Relaxed structures from a DFT study of Si on Al's site at the Sb core of the 30° Shockley partial in AlSb (F-43m)

They can include metastable forms and reference structures, such as a clean host or a free molecule. Learned potentials proposed many of the starting structures, and made any amorphous part.

The defect in the dipole's cell (Al287Sb288Si, charge +1), relaxed in r2SCAN:
576
Lattice="23.3494 -21.4254 1.0394 22.1577 21.4254 -0.9375 0 0 17.4789" pbc="T T T"
Sb 13.613 10.251 -0.396
Al 16.156 11.133 -0.259
Al 31.294 11.133 -0.333
Sb 18.737 6.693 -0.205
Sb 26.312 6.668 -0.177
Al 21.269 7.57 -0.173
Al 28.828 7.551 -0.238
Sb 21.233 10.242 -0.189
Sb 28.79 10.224 -0.243
Al 23.759 11.126 -0.186
Sb 16.183 13.813 -0.233
Al 18.723 14.699 -0.156
Al 26.275 14.689 -0.184
Sb 23.875 3.106 -0.087
Al 18.828 4.026 -0.129
Al 26.391 3.995 -0.116
Sb 23.757 13.801 -0.149
Sb 18.792 17.375 -0.065
Sb 26.302 17.367 -0.104
Al 24.005 0.435 0.044
Al 16.594 0.486 0.026
Al 21.329 18.284 -0.04
Sb 14.113 -0.457 0.116
Al 14.127 -3.183 0.278
Al 29.271 -3.119 0.255
Sb 31.911 -7.562 0.424
Sb 34.465 -3.91 0.417
Al 11.684 -6.884 0.494
Al 34.444 -6.613 0.526
Sb 11.706 -4.247 0.5
Sb 9.133 -7.634 0.637
Al 6.645 -3.149 0.766
Al 37.026 -3.065 0.91
Sb 6.737 -0.453 0.9
Al 4.271 0.486 1.026
Sb 44.902 -0.461 1.162
Al 42.401 0.449 1.23
Sb 4.612 3.144 1.316
Sb 37.194 -0.406 1.366
Al 7.172 4.02 1.399
Sb 7.237 6.696 1.494
Al 37.579 4.077 1.615
Sb 37.619 6.739 1.655
Al 9.791 7.544 1.705
Sb 35.073 3.256 1.809
Al 32.587 7.614 1.803
Sb 32.567 10.277 1.828
Al 12.344 11.174 1.765
Sb 12.449 3.092 1.852
Sb 14.917 6.694 1.878
Sb 30.095 6.676 1.938
Sb 17.433 10.252 1.939
Al 27.533 11.112 1.95
Sb 10.447 -0.667 1.982
Al 14.98 4.023 1.973
Al 30.162 3.999 2.005
Sb 22.529 6.673 2.02
Al 17.457 7.578 1.967
Al 25.052 7.556 2.008
Sb 25.014 10.23 1.996
Al 19.968 11.134 1.994
Sb 19.98 13.81 2.031
Sb 27.52 13.785 1.983
Al 22.508 14.7 2.047
Sb 32.74 -0.455 2.121
Sb 20.082 3.118 2.079
Sb 27.655 3.105 2.072
Al 22.608 4.001 2.087
Sb 22.562 17.377 2.137
Al 25.085 18.283 2.11
Sb 25.301 -0.459 2.224
Al 20.227 0.45 2.239
Al 27.815 0.433 2.184
Sb 17.706 -0.448 2.287
Al 12.81 0.474 2.265
Sb 20.401 -18.296 2.394
Al 22.919 -17.388 2.357
Sb 22.989 -14.713 2.441
Sb 22.928 -4.014 2.379
Al 17.876 -3.121 2.401
Al 25.451 -3.129 2.384
Al 17.97 -13.806 2.506
Al 25.515 -13.82 2.452
Sb 17.975 -11.134 2.534
Sb 25.544 -11.144 2.483
Al 28.075 -10.257 2.532
Al 20.491 -10.248 2.484
Sb 20.469 -7.574 2.468
Sb 28.071 -7.581 2.503
Al 15.413 -6.699 2.543
Al 22.99 -6.687 2.451
Sb 15.368 -4.012 2.491
Sb 30.565 -4.012 2.482
Al 33.092 -3.078 2.534
Al 30.605 -6.689 2.584
Al 10.395 -3.287 2.611
Al 35.056 0.716 2.619
Sb 33.168 -11.185 2.691
Al 12.934 -10.294 2.672
Sb 12.919 -7.627 2.708
Sb 35.716 -7.556 2.743
Al 7.872 -6.76 2.837
Sb 7.884 -4.091 2.899
Al 38.266 -6.699 2.981
Al 8.168 0.468 2.993
Sb 38.325 -4.021 3.07
Al 40.888 -3.142 3.168
Sb 3.098 -0.46 3.22
Al 0.599 0.459 3.291
Sb 41.153 -0.473 3.395
Al 38.655 0.399 3.501
Sb 8.504 3.09 3.562
Sb 38.804 3.1 3.749
Sb 11.077 6.623 3.925
Al 36.366 7.607 3.859
Al 11.073 3.924 3.965
Al 33.87 4.175 4.005
Sb 33.828 6.815 3.995
Al 13.611 7.563 4.039
Sb 13.613 10.255 3.976
Al 31.308 11.134 4.033
Al 28.835 7.563 4.127
Sb 28.797 10.236 4.124
Al 16.154 11.143 4.113
Sb 16.175 13.824 4.142
Sb 16.261 3.122 4.192
Sb 31.427 3.103 4.177
Al 18.799 4.01 4.244
Sb 18.729 6.682 4.166
Sb 26.32 6.67 4.19
Al 21.261 7.565 4.198
Sb 21.233 10.239 4.18
Al 23.759 11.126 4.184
Sb 23.766 13.804 4.219
Al 18.715 14.703 4.219
Al 26.287 14.695 4.185
Al 31.521 0.407 4.331
Sb 23.877 3.108 4.28
Al 26.391 3.996 4.251
Sb 18.773 17.378 4.317
Sb 26.34 17.376 4.265
Al 21.309 18.283 4.335
Sb 21.522 -0.451 4.415
Sb 29.019 -0.464 4.414
Al 24.033 0.438 4.396
Sb 24.167 -18.289 4.534
Al 26.701 -17.383 4.55
Al 16.407 0.46 4.452
Al 19.145 -17.398 4.596
Sb 26.78 -14.708 4.639
Al 21.728 -13.82 4.634
Sb 24.256 -7.578 4.645
Sb 19.143 -4.014 4.585
Sb 26.729 -4.023 4.592
Al 21.657 -3.122 4.552
Al 29.256 -3.125 4.633
Sb 13.879 -0.464 4.567
Sb 19.212 -14.717 4.674
Al 29.317 -13.819 4.71
Sb 21.747 -11.142 4.667
Sb 29.358 -11.139 4.73
Al 24.271 -10.253 4.665
Al 16.715 -10.25 4.727
Sb 16.69 -7.575 4.715
Al 19.205 -6.689 4.652
Al 26.786 -6.696 4.673
Al 14.093 -3.136 4.675
Sb 14.213 -11.161 4.824
Sb 31.917 -7.559 4.792
Sb 34.484 -3.908 4.782
Al 31.9 -10.253 4.85
Al 11.62 -6.699 4.872
Al 34.452 -6.612 4.892
Sb 11.587 -3.996 4.885
Sb 9.127 -7.621 5.006
Al 6.705 -3.156 5.131
Sb 6.982 -0.473 5.229
Al 35.117 0.716 5.234
Al 37.068 -3.099 5.259
Al 4.448 0.457 5.367
Sb 44.827 -0.46 5.551
Al 42.326 0.451 5.634
Sb 37.433 -0.473 5.714
Sb 4.638 3.128 5.677
Al 7.189 4.01 5.743
Sb 7.247 6.69 5.853
Al 37.607 4.08 5.954
Sb 37.628 6.742 6.023
Sb 35.118 3.233 6.133
Al 9.791 7.556 6.071
Al 12.344 11.179 6.135
Sb 12.402 3.053 6.231
Sb 14.902 6.671 6.25
Al 32.58 7.624 6.206
Sb 32.564 10.283 6.211
Al 14.947 3.991 6.342
Al 30.15 4.003 6.342
Sb 30.088 6.679 6.307
Al 17.443 7.565 6.335
Sb 17.428 10.242 6.306
Al 27.53 11.106 6.321
Sb 20.085 3.118 6.442
Sb 27.645 3.104 6.442
Sb 22.531 6.673 6.388
Al 25.053 7.554 6.374
Sb 25.012 10.226 6.365
Al 19.964 11.127 6.362
Sb 19.981 13.803 6.396
Sb 27.513 13.777 6.359
Al 22.509 14.698 6.412
Sb 32.962 -0.395 6.473
Al 22.608 4.001 6.454
Sb 22.567 17.374 6.496
Al 25.088 18.286 6.465
Sb 17.753 -0.452 6.601
Sb 25.261 -0.463 6.613
Al 27.766 0.432 6.584
Al 20.257 0.45 6.581
Al 22.907 -17.388 6.729
Sb 20.386 -18.295 6.767
Sb 22.985 -14.711 6.811
Al 25.511 -13.813 6.822
Sb 20.463 -7.57 6.843
Al 22.984 -6.688 6.824
Sb 15.374 -4.032 6.841
Sb 22.919 -4.014 6.753
Sb 30.591 -3.992 6.846
Al 17.876 -3.124 6.76
Al 25.442 -3.131 6.756
Al 12.659 0.436 6.821
Al 17.975 -13.798 6.872
Sb 17.973 -11.124 6.907
Sb 25.546 -11.136 6.852
Al 28.079 -10.25 6.904
Al 20.49 -10.244 6.857
Sb 28.081 -7.571 6.872
Al 15.42 -6.709 6.904
Al 33.123 -3.044 6.891
Al 12.932 -10.296 7.006
Sb 12.921 -7.632 6.999
Al 30.619 -6.675 6.952
Sb 33.168 -11.176 7.062
Sb 35.712 -7.551 7.116
Al 7.864 -6.772 7.215
Al 10.366 -3.28 7.187
Sb 7.859 -4.11 7.305
Al 38.26 -6.693 7.363
Sb 38.307 -4.013 7.468
Sb 3.125 -0.454 7.518
Al 7.998 0.489 7.548
Al 40.867 -3.131 7.551
Al 0.625 0.461 7.609
Sb 10.364 -0.662 7.808
Sb 41.062 -0.455 7.817
Al 38.555 0.474 7.962
Sb 8.458 3.116 7.951
Sb 38.787 3.148 8.134
Al 36.362 7.612 8.225
Al 11.043 3.937 8.325
Al 33.869 4.053 8.347
Sb 11.065 6.631 8.296
Sb 13.612 10.254 8.345
Sb 33.853 6.725 8.352
Al 13.605 7.563 8.405
Al 31.292 11.132 8.407
Sb 31.392 3.131 8.534
Sb 18.733 6.688 8.533
Al 28.826 7.549 8.501
Sb 28.789 10.222 8.496
Al 16.156 11.135 8.48
Sb 16.183 13.815 8.507
Al 31.607 0.468 8.616
Sb 16.279 3.119 8.552
Al 18.805 4.019 8.606
Al 26.388 3.994 8.623
Sb 26.31 6.666 8.562
Al 21.264 7.566 8.566
Sb 21.23 10.239 8.551
Al 23.756 11.122 8.554
Sb 23.753 13.798 8.591
Al 18.723 14.7 8.583
Al 26.27 14.685 8.556
Sb 26.293 17.361 8.637
Sb 29.097 -0.454 8.745
Sb 23.872 3.105 8.651
Sb 18.792 17.376 8.675
Al 21.329 18.284 8.7
Sb 21.479 -0.451 8.805
Al 23.996 0.434 8.784
Al 16.567 0.465 8.795
Sb 24.174 -18.289 8.895
Al 26.707 -17.385 8.904
Al 21.644 -3.122 8.926
Sb 14.113 -0.485 8.904
Al 19.146 -17.392 8.973
Sb 19.211 -14.713 9.044
Sb 26.782 -14.709 9
Al 21.728 -13.819 9.005
Sb 21.751 -11.142 9.035
Al 24.275 -10.252 9.034
Sb 24.263 -7.576 9.012
Al 19.191 -6.686 9.026
Al 26.792 -6.69 9.04
Sb 19.127 -4.01 8.96
Sb 26.739 -4.015 8.956
Al 14.132 -3.169 9.041
Al 29.27 -3.12 8.994
Al 29.322 -13.831 9.072
Sb 29.359 -11.148 9.098
Al 16.703 -10.25 9.101
Sb 16.674 -7.572 9.096
Sb 14.19 -11.141 9.192
Al 31.898 -10.259 9.225
Sb 31.912 -7.564 9.166
Al 11.679 -6.877 9.232
Sb 11.708 -4.244 9.236
Sb 34.465 -3.911 9.157
Al 34.444 -6.614 9.267
Sb 9.131 -7.636 9.376
Al 6.635 -3.154 9.502
Al 37.027 -3.065 9.65
Sb 6.686 -0.46 9.654
Al 4.239 0.488 9.774
Sb 44.903 -0.461 9.9
Al 42.401 0.449 9.969
Sb 37.196 -0.406 10.104
Sb 4.603 3.143 10.057
Al 7.166 4.017 10.125
Sb 7.234 6.693 10.236
Al 37.58 4.076 10.354
Sb 37.619 6.739 10.393
Sb 35.073 3.255 10.548
Al 9.787 7.538 10.452
Al 32.587 7.613 10.542
Al 12.343 11.171 10.506
Sb 12.44 3.083 10.568
Sb 14.913 6.688 10.613
Sb 32.566 10.275 10.567
Sb 10.416 -0.677 10.733
Al 14.971 4.015 10.695
Al 30.162 3.998 10.744
Sb 30.095 6.675 10.677
Al 17.452 7.574 10.703
Al 25.05 7.555 10.748
Sb 17.43 10.249 10.678
Sb 25.012 10.228 10.735
Al 19.965 11.132 10.733
Al 27.53 11.109 10.689
Sb 27.517 13.781 10.722
Sb 20.079 3.116 10.811
Sb 27.655 3.104 10.81
Al 22.604 4 10.824
Sb 22.527 6.672 10.759
Sb 19.978 13.808 10.771
Al 22.506 14.698 10.787
Sb 32.741 -0.455 10.859
Al 27.815 0.432 10.921
Sb 22.559 17.375 10.879
Al 25.081 18.281 10.851
Sb 25.302 -0.46 10.96
Sb 17.712 -0.449 11.045
Al 20.231 0.45 10.993
Al 12.779 0.465 11.005
Sb 20.401 -18.296 11.133
Al 22.918 -17.389 11.095
Sb 22.928 -4.015 11.115
Al 17.877 -3.122 11.149
Al 25.451 -3.13 11.122
Sb 22.989 -14.713 11.179
Al 17.97 -13.806 11.243
Al 25.515 -13.821 11.19
Sb 25.543 -11.144 11.221
Al 20.491 -10.248 11.222
Sb 20.469 -7.574 11.204
Sb 28.07 -7.581 11.241
Al 22.99 -6.688 11.189
Sb 15.369 -4.014 11.246
Sb 30.564 -4.013 11.221
Sb 17.975 -11.134 11.27
Al 28.075 -10.257 11.27
Al 15.414 -6.7 11.295
Al 30.604 -6.689 11.324
Al 10.387 -3.294 11.339
Al 33.091 -3.078 11.273
Sb 33.167 -11.189 11.44
Al 12.935 -10.299 11.409
Sb 12.921 -7.634 11.44
Al 35.056 0.716 11.357
Sb 35.716 -7.558 11.484
Al 7.869 -6.764 11.574
Sb 7.877 -4.098 11.636
Al 38.265 -6.7 11.722
Al 8.143 0.455 11.723
Sb 38.325 -4.022 11.81
Al 40.887 -3.143 11.908
Sb 3.081 -0.461 11.97
Al 0.586 0.459 12.037
Sb 41.154 -0.473 12.135
Al 38.656 0.399 12.241
Sb 8.485 3.076 12.297
Sb 38.804 3.1 12.489
Al 36.367 7.604 12.598
Al 11.056 3.882 12.677
Al 33.87 4.174 12.744
Sb 11.079 6.592 12.679
Sb 33.829 6.814 12.734
Sb 13.61 10.244 12.717
Al 13.609 7.55 12.775
Al 31.307 11.13 12.773
Sb 16.264 3.121 12.92
Sb 31.427 3.103 12.916
Sb 18.727 6.679 12.903
Sb 26.321 6.67 12.929
Al 21.261 7.563 12.938
Al 28.835 7.562 12.867
Sb 21.232 10.238 12.92
Sb 28.796 10.235 12.864
Al 16.151 11.136 12.852
Al 23.758 11.125 12.924
Sb 16.172 13.819 12.882
Al 26.287 14.694 12.924
Sb 23.879 3.108 13.017
Al 18.807 4.008 12.979
Al 26.392 3.996 12.989
Sb 23.766 13.803 12.959
Al 18.713 14.699 12.959
Sb 26.34 17.375 13.005
Al 24.045 0.439 13.137
Al 31.522 0.407 13.07
Sb 18.771 17.376 13.057
Al 21.306 18.282 13.076
Sb 21.539 -0.454 13.156
Sb 29.02 -0.463 13.152
Al 16.421 0.47 13.213
Sb 24.163 -18.288 13.275
Al 19.145 -17.399 13.335
Al 26.696 -17.381 13.289
Sb 19.153 -4.02 13.324
Sb 26.729 -4.023 13.33
Al 21.665 -3.125 13.293
Sb 19.212 -14.719 13.411
Sb 26.776 -14.706 13.379
Al 21.728 -13.822 13.372
Al 29.312 -13.818 13.447
Sb 21.747 -11.144 13.405
Al 24.271 -10.254 13.403
Sb 24.256 -7.579 13.383
Al 19.21 -6.695 13.392
Al 26.786 -6.696 13.412
Al 14.087 -3.164 13.438
Al 29.257 -3.125 13.371
Sb 13.852 -0.466 13.351
Sb 29.356 -11.138 13.469
Al 16.718 -10.259 13.467
Sb 16.697 -7.586 13.456
Sb 31.916 -7.559 13.533
Sb 34.484 -3.908 13.521
Sb 14.214 -11.164 13.563
Al 31.897 -10.252 13.593
Al 11.624 -6.725 13.607
Al 34.451 -6.612 13.632
Sb 11.587 -4.024 13.602
Sb 9.125 -7.625 13.744
Al 6.705 -3.158 13.866
Al 37.067 -3.099 13.999
Sb 6.975 -0.474 13.967
Al 35.117 0.715 13.973
Al 4.44 0.458 14.109
Sb 44.822 -0.461 14.298
Al 42.322 0.451 14.377
Sb 4.636 3.13 14.417
Sb 37.433 -0.474 14.453
Al 7.185 4.016 14.474
Sb 7.243 6.693 14.591
Al 37.607 4.079 14.694
Sb 37.628 6.741 14.763
Al 9.789 7.548 14.811
Sb 35.117 3.232 14.872
Al 32.58 7.622 14.946
Al 12.343 11.176 14.874
Sb 12.426 2.998 15.009
Sb 14.891 6.653 14.99
Sb 30.088 6.679 15.047
Sb 17.424 10.233 15.045
Sb 32.564 10.282 14.951
Al 14.989 3.97 15.092
Al 30.151 4.003 15.082
Sb 22.534 6.675 15.127
Al 17.44 7.553 15.074
Al 25.057 7.557 15.113
Sb 25.016 10.23 15.104
Al 19.962 11.122 15.102
Al 27.535 11.111 15.06
Sb 19.98 13.799 15.136
Sb 27.52 13.785 15.098
Sb 32.962 -0.394 15.213
Sb 20.091 3.119 15.18
Sb 27.646 3.105 15.181
Al 22.615 4.004 15.192
Al 22.508 14.696 15.151
Sb 22.567 17.373 15.236
Al 25.089 18.286 15.204
Sb 17.777 -0.459 15.335
Al 27.772 0.433 15.324
Al 20.279 0.453 15.318
Sb 25.27 -0.463 15.353
Sb 20.384 -18.295 15.508
Al 22.906 -17.387 15.47
Sb 22.926 -4.017 15.493
Al 17.891 -3.133 15.499
Al 25.447 -3.131 15.496
Sb 22.983 -14.711 15.551
Al 17.977 -13.803 15.611
Al 25.508 -13.812 15.563
Sb 17.976 -11.132 15.646
Sb 25.544 -11.136 15.592
Al 20.493 -10.249 15.596
Al 28.077 -10.249 15.643
Sb 20.468 -7.575 15.582
Sb 28.08 -7.57 15.611
Al 15.427 -6.728 15.645
Al 22.988 -6.69 15.563
Sb 15.39 -4.049 15.583
Sb 30.59 -3.99 15.586
Al 33.123 -3.043 15.63
Si 12.665 0.413 15.563
Al 12.935 -10.304 15.747
Sb 12.924 -7.64 15.74
Al 30.617 -6.673 15.691
Sb 33.168 -11.182 15.801
Sb 35.711 -7.554 15.855
Al 10.397 -3.315 15.9
Al 7.873 -6.764 15.954
Sb 7.871 -4.092 16.044
Al 38.258 -6.695 16.103
Sb 38.306 -4.015 16.208
Al 40.866 -3.132 16.291
Sb 3.128 -0.454 16.262
Al 8.016 0.523 16.255
Al 0.627 0.461 16.353
Sb 10.402 -0.669 16.504
Sb 41.059 -0.456 16.559
Al 38.552 0.474 16.702
Sb 8.465 3.135 16.688
Sb 38.787 3.148 16.874
Sb 11.074 6.616 17.028
Al 36.363 7.611 16.966
Al 11.051 3.918 17.104
Al 33.869 4.052 17.087
Sb 33.853 6.725 17.092
Al 13.609 7.56 17.149
Sb 16.299 3.133 17.308
Sb 31.392 3.131 17.274
Al 31.608 0.468 17.356
Sb 21.49 -0.452 17.543
Sb 29.098 -0.453 17.487
Sb 24.175 -18.288 17.635
Al 26.708 -17.384 17.646
Al 19.145 -17.393 17.714
Sb 26.781 -14.709 17.74
Al 21.728 -13.819 17.746
Sb 19.136 -4.015 17.7
Sb 26.741 -4.015 17.698
Al 21.651 -3.123 17.664
Sb 19.211 -14.714 17.785
Al 29.32 -13.829 17.813
Sb 21.752 -11.142 17.776
Sb 29.357 -11.146 17.837
Al 16.706 -10.259 17.84
Al 24.275 -10.252 17.775
Sb 16.681 -7.583 17.835
Sb 24.264 -7.576 17.753
Al 19.196 -6.691 17.765
Al 26.793 -6.69 17.781
Sb 14.191 -11.142 17.935
Al 31.897 -10.256 17.96
